DFT (r2SCAN) gives Tb2Ni2Sn (P4/mbm) a C11 of 139 GPa, a C12 of 65.5 GPa, a C13 of 77.7 GPa, a C33 of 118 GPa, a C44 of 46.3 GPa and a C66 of 42.3 GPa.